Computed values

formula & system & method & remark & result \\
\hline
the gas-phase oxidative addition RhCl3 + CH3CH2I → Rh(C2H5)Cl3I & - & PW6B95-D3(BJ)//ωB97X-D3(BJ) & the same calculation in ωB97M-V missed its lab check on transition metals' reaction enthalpies; a ground state's spin is unsure; a species has a lower, rearranged form & heat of reaction ΔH at 298 K -52.5 kJ/mol \\
the gas-phase ligand exchange Al(CH3CH(CH3)O)(CH3)2 + Ga(CH3)3 → Al(CH3)3 + Ga(CH3CH(CH3)O)(CH3)2 & - & r2SCAN-D4//ωB97X-D3(BJ) & not checked against measurements & heat of reaction ΔH at 298 K 54.3 kJ/mol \\
gas-phase abstraction ScCp2Cl + H → ScCp2 + HCl & - & PBE0-D3(BJ)//ωB97X-D3(BJ) & the same calculation in ωB97M-V missed its lab check on transition metals' reaction enthalpies & heat of reaction ΔH at 298 K 55.4 kJ/mol \\
gas-phase formation of WBr4Cl and HBr from WBr5 and HCl by protonolysis & - & CCSD(T)//ωB97X-D3(BJ) & the same calculation in ωB97M-V missed its lab check on transition metals' reaction enthalpies; strong spin-orbit coupling is left out & heat of reaction ΔH at 298 K 4.0 kJ/mol \\
gas-phase proton-transfer reaction MoO$_{2}$Br$_{2}$ + PH$_{3}$ → MoO$_{2}$(PH$_{2}$)Br + HBr & - & ωB97M-V//ωB97X-D3(BJ) & this method missed its lab check on transition metals' reaction enthalpies & heat of reaction ΔH at 298 K 81.1 kJ/mol; ΔG$_{rxn}$ (100 °C, 1 bar) 79.5 kJ/mol; ΔG$_{rxn}$ (200 °C, 1 bar) 78.7 kJ/mol; ΔG$_{rxn}$ (300 °C, 1 bar) 77.8 kJ/mol; ΔG$_{rxn}$ (400 °C, 1 bar) 76.6 kJ/mol \\
gas-phase proton-transfer reaction TaCl$_{4}$F + HF → TaCl$_{3}$F$_{2}$ + HCl & - & PW6B95-D3(BJ)//ωB97X-D3(BJ) & the same calculation in ωB97M-V missed its lab check on transition metals' reaction enthalpies & heat of reaction ΔH at 298 K -33.4 kJ/mol \\
the gas-phase protolysis V(N(CH3)2)4 + CH3OH → V(N(CH3)2)3(CH3O) + HN(CH3)2 & - & r2SCAN-D4//ωB97X-D3(BJ) & the same calculation in ωB97M-V missed its lab check on transition metals' reaction enthalpies & heat of reaction ΔH at 298 K -41.5 kJ/mol \\
the gas-phase abstraction Ir(MeCp)(chd) + Cl → Ir(cyclo[CH2CHCHCHCHCH])(MeCp) + HCl & chd: 1,3-cyclohexadiene & PW6B95-D3(BJ)//ωB97X-D3(BJ) & the same calculation in ωB97M-V missed its lab check on transition metals' reaction enthalpies & heat of reaction ΔH at 298 K -62.9 kJ/mol \\
the gas-phase oxidative addition Ru(chd)(CO)2 + HBr → RuH(chd)Br(CO)2 & chd: 1,3-cyclohexadiene & PW6B95-D3(BJ)//ωB97X-D3(BJ) & the same calculation in ωB97M-V missed its lab check on transition metals' reaction enthalpies; the path may end in a higher isomer of the product & heat of reaction ΔH at 298 K -120.9 kJ/mol \\
protolysis RuOF$_{4}$ + (CH$_{3}$)$_{3}$CNH$_{2}$ → RuO((CH$_{3}$)$_{3}$CNH)F$_{3}$ + HF (gas phase) & - & r2SCAN-D4//ωB97X-D3(BJ) & the same calculation in ωB97M-V missed its lab check on transition metals' reaction enthalpies & heat of reaction ΔH at 298 K -98.2 kJ/mol \\
the gas-phase protolysis Rh(CH2CHCHCH2)Cp + CH3CH2OH → Rh(CH2CHCHCH2)(CH3CH2O) + CpH & - & CCSD(T)//ωB97X-D3(BJ) & the same calculation in ωB97M-V missed its lab check on transition metals' reaction enthalpies & heat of reaction ΔH at 298 K 181.1 kJ/mol \\
the gas-phase ligand exchange YCl3 + SiH(CH3)3 → YHCl2 + SiCl(CH3)3 & - & CCSD(T)//ωB97X-D3(BJ) & not checked against measurements & heat of reaction ΔH at 298 K 121.6 kJ/mol \\